Simulation summary

Formula	Space group	System	Method	Remark	Result
TiTaC2	R-3m	-	PBEsol + SOC	-	plasma frequency along the a axis 6.2 eV; Drude plasma energy ħω_p in the c direction 6.3 eV
Tl2SnAs2S6	P-3	at 300 kelvin	r2SCAN+rVV10	-	median phonon mean free path for heat conduction 2.5 nm; median group velocity of heat-carrying phonons 1.4 km s⁻¹; median relaxation time τ of the heat carriers 1.7 ps
SrTa2O6	C2/m	-	r2SCAN	-	ω_LO,max 887 1/cm
CrSi2-type NbGe2	-	-	r2SCAN	-	plasma frequency 3.5 eV; rms Fermi velocity 0.36 ×10⁶ m/s; logarithmic average phonon frequency ω_log 20 meV; α²F(ω)/ω-weighted RMS phonon energy 22 meV; product λ⟨ω²⟩ of electron-phonon coupling strength and mean-square phonon energy 320 meV²; energy below which phonons contribute 50% of the EPC constant λ 21 meV
Ag2NiF6	P4_2/mnm	-	r2SCAN+U	-	total magnetic moment per atom 0.00 μB per atom
Cr3Te4	C2/m	-	PBEsol	-	electron-phonon coupling strength in the minority spin channel 0.20; minority-spin transport electron-phonon coupling constant 0.21
In4B6O15	R3	free carriers (electrons)	HSE06 + SOC	-	highest power factor normalised by the relaxation time at 300 K 3.1 ×10¹⁰ W/(m K² s); highest power factor normalised by the relaxation time at 600 K 8.4 ×10¹⁰ W/(m K² s); highest power factor normalised by the relaxation time at 900 K 15 ×10¹⁰ W/(m K² s)
Mg2MnO4	Cmmm	-	r2SCAN+U and HSE06	-	high-frequency relative permittivity 3.97; ε_ionic 5.92; refractive index (RI) 1.99; optical anisotropy Δn 0.517; R (below E_g) 0.110; high-frequency polarizability α_∞ 8.55 Å³ per formula unit
La2HfN2S2	I4/mmm	holes	r2SCAN + SOC	The undoped crystal's own electrons and holes change the coefficient by 10 μV/K or more up to 10¹⁸ per cm³ at 900 K, and the second set's often at heavier doping and lower temperature too. Those values hang on the gap, and on giving electrons and holes the same relaxation time. r2SCAN usually makes a gap too narrow. HSE06 gives these bands a gap of 1.62 eV	thermoelectric power at 900 K and a carrier density of 1e+18 cm⁻³ 562 μV K⁻¹; thermoelectric power at 900 K and a carrier density of 1e+19 cm⁻³ 387 μV K⁻¹; thermoelectric power at 900 K and a carrier density of 1e+20 cm⁻³ 199 μV K⁻¹; thermoelectric power at 900 K and a carrier density of 1e+21 cm⁻³ 79 μV K⁻¹
Mg2V3O8	C2/m	-	r2SCAN+U	-	root-mean-square displacement of Mg along one axis at 298 K 0.083 Å; root-mean-square displacement of V along one axis at 298 K 0.070 Å; root-mean-square displacement of O along one axis at 298 K 0.078 Å
SrNbF6	R-3m	-	r2SCAN	-	mean force-constant self-term for Sr 127 N/m; mean force-constant self-term for Nb 549 N/m; mean force-constant self-term for F 96 N/m
ZnSnAsP	Cc	-	HSE06 + SOC	-	intrinsic thermopower at 600 K -614 μV K⁻¹; intrinsic thermopower at 900 K -383 μV K⁻¹
Cs3Bi	Fm-3m	free carriers (electrons)	HSE06 + SOC	-	thermoelectric power at 300 K and a carrier density of 1e+18 cm⁻³ -240 μV K⁻¹; thermoelectric power at 300 K and a carrier density of 1e+19 cm⁻³ -88 μV K⁻¹; thermoelectric power at 300 K and a carrier density of 1e+20 cm⁻³ -25 μV K⁻¹
Hf2Pt2AlSb	I-42d	-	r2SCAN	-	static dielectric constant ε_0 19.3
LaInO3	P6_3cm	-	r2SCAN	signs depend on the cell's orientation	ionic Pockels coefficient r33 -1.30 pm/V; ionic Pockels coefficient r13 0.40 pm/V; ionic Pockels coefficient r51 0.20 pm/V
La8O8Te3Se	P4/mmm	-	r2SCAN	-	maximum phonon frequency 529 1/cm; mean vibrational frequency 217 1/cm; Debye temperature from the first moment of the phonon density of states 417 K; largest frequency gap in the phonon band structure 47 1/cm; phonon zero-point energy E_ZP 40.4 meV per atom; heat capacity per unit mass at constant volume and 298 K 0.261 J/g·K